Computed values

| Compound | Symmetry | Case | Method | Remark | Result | measured |
|---|---|---|---|---|---|---|
| RbLaS2 | R-3m | (11-20) surface, 4.3 Å film | LDA | doubtful: it includes the strain energy of another functional's geometry | specific surface energy 0.6 J/m² | - |
| KScTl₂I₆ | R3 | Te dopant on an I site (Te_I) (site 1 of 2), 1 of 18 replaced | PBEsol | - | energy of substitution 2.0 eV | - |
| Cu₂SnS₃ | Fdd2 | - | r2SCAN | - | lattice constant a 7.662 Å; b lattice parameter 23.01 Å; c 10.88 Å; crystallographic density D_x 4.738 g cm⁻³; mean nearest-neighbour (NN) spacing 2.315 Å; min. internuclear distance 2.287 Å | Cu2SnS3 (cubic, F-43m): density = 4.68 g/cm³ (directly measured) |
| Sc₈CAs₃S₃ | R-3m | - | r2SCAN | - | N(E) within ~0.4 eV of E_F 0.503 states/eV per atom | - |
| YSb₄Te₇ | P-3m1 | neutral interstitial H atom (Hᵢ), 36-atom cell, μ_i = μ_i(pure element) | rVV10 | - | E_form 0.2 eV | - |
| Mg2Al3B10 | P6/mmm | - | LDA | doubtful: it includes the strain energy of another functional's geometry | formation energy from the elements -0.2 eV/atom | - |
| Mg₄IrCu₂ | - | (0001) surface slab, ~14 Å thick, indexed on the ordered crystal's axes | PBEsol | - | N(E) within ~0.2 eV of E_F 0.560 states/eV per atom | - |
| CuAu-ordered CuInS₂ | - | Mo dopant on an In site (Mo_In), 1 of 8 replaced | r2SCAN+D3(BJ)-ATM | - | total spin moment per cell 1 μB; maximum site-projected spin moment 0.695 μB | - |
| Ca₂HgI₄ | R-3m | - | HISS+SOC | - | theoretical smallest direct gap 4.247 eV; directional harmonic mean hole mass ⟨1/m_h*⟩⁻¹ 3.515 m_e | - |
| Ti₃Ru | Cmcm | - | r2SCAN | - | N(E) within ~0.2 eV of E_F 0.880 states/eV per atom | - |
| (110) HfZr₃Au₂ surface | P4mm | 4.6 Å thin film | PBEsol | - | specific surface energy 1.8 J/m² | - |
| BaSiF6 | Fm-3m | (110) surface, 12.1 Å film | HISS+SOC | - | electron affinity χ 2.0 eV | - |
| (001) Nb₃CN₂ surface | Immm | 4.7 Å thin film | PBEsol | - | specific surface energy 2.2 J/m² | - |
| Y₂IrNi | Fm-3m | Hf dopant on an Y site (Hf_Y), 1 of 16 replaced | r2SCAN | - | N(E) within ~0.4 eV of E_F 0.544 states/eV per atom | - |
| Zr₂Zn₃ | Fdd2 | - | PET-OMat-S (machine-learned potential) | - | cell volume per atom 18 A^3/atom | - |
| monoclinic WO3 | P21/c | Cd substituting for W (site 2 of 2), 1 in 8 | r2SCAN+rVV10 | - | total spin moment per cell 2 μB; maximum site-projected spin moment 1.072 μB | - |
| HgZnSSe | Cm | neutral vacant Hg site (Va_Hg) (site 2 of 3), 48-atom cell, μ_i = μ_i(pure element) | r2SCAN+D3(BJ)-ATM+SOC | doubtful: it includes the strain energy of another functional's geometry | E_form 1.6 eV | - |
| Mn3Ni2 | P4/mmm | (101) surface, 10.8 Å film | PET-OMat-S (machine-learned potential) | - | specific surface energy 2.3 J/m² | - |
| (010) AgZnGaTe₃ surface | Cm | 6.5 Å thin film | PBEsol | - | electron affinity χ 4.2 eV | - |
| (100) BaAg₂SiSe₂Te₂ surface | C2 | 14.7 Å thin film | LDA | doubtful: the cells may differ in a second way, such as a distortion that only some of them made, so their differences needn't come from the stated change | ionisation energy 5.2 eV | - |
| (001) WCr surface | P4/nmm | 12.0 Å thin film | HSE06 | - | N(E) within ~0.2 eV of E_F 0.665 states/eV per atom | - |
| FeNi₅B₄ | C2/m | - | MACE-MPA-0 (machine-learned potential) | - | Hill shear modulus 72.52 GPa; isotropic Young's modulus in the Voigt–Reuss–Hill (VRH) scheme 197.6 GPa; maximum zone-centre phonon frequency ω_max of the modelled cell 674.7 1/cm; Poisson's ratio (Voigt–Reuss–Hill average) 0.362; aggregate compressional wave velocity V_P 6.693 km s⁻¹; polycrystalline shear wave velocity 3.112 km s⁻¹ | - |
| CuBiO₃ | P2₁/c | - | PBEsol | - | formation energy from the elements -0.9 eV/atom | - |
| Ba₂InSbSe₅ | P2₁ | Cl dopant on a Se site (Cl_Se) (next to 1 In and 2 Sb), 1 of 20 replaced | r2SCAN | doubtful: the cells may differ in a second way, such as a distortion that only some of them made, so their differences needn't come from the stated change | theoretical maximum bandgap in the neighbourhood of the Fermi energy 1.014 eV; theoretical HOMO-LUMO energy gap ΔE_HL 0.000 eV | undoped Ba2InSbSe5 (orthorhombic): band gap = 1.92 eV |
| CaPdAuAg | I-4m2 | (100) surface, 4.2 Å film | PBEsol | - | work function Φ 3.5 eV | - |
| Nb₆RhAu | Pm-3 | Zr dopant on a Nb site (Zr_Nb), 1 of 24 replaced | PBEsol | - | N(E) within ~0.4 eV of E_F 0.989 states/eV per atom | - |
| Li₂AlGaTeSe₃ | P1 | - | PBEsol | - | cell volume per atom 25 A^3/atom | - |
| Ta3ReSe8 | Imm2 | - | rev-vdW-DF2 | - | N(E) within ~0.4 eV of E_F 0.384 states/eV per atom | - |
| beta-GaS | P6₃/mmc | Ca dopant on a Ga site (Ca_Ga), 1 of 16 replaced | LDA | doubtful: the moment doesn't fit the electron count, so bands are partly filled on this k-mesh | total spin moment per cell 0.778 μB; maximum site-projected spin moment 0.158 μB | - |
| Cu3Zn | I4/mmm | Li substituting for Zn, 1 in 9 | PBEsol | - | N(E) within ~0.4 eV of E_F 0.287 states/eV per atom | - |
| Y₃PdIn₂Al₃ | P31m | neutral interstitial B atom (Bᵢ), 27-site supercell | AM05 | - | N(E) within ~0.4 eV of E_F 0.392 states/eV per atom | - |
| La₃Ag₄Sn₂Ge₂ | C2/m | - | PBEsol | doubtful: it relaxed to a cell whose proportions differ from the given one's by over 8% | Debye temperature Θ_D from the average sound velocity 284.3 K | - |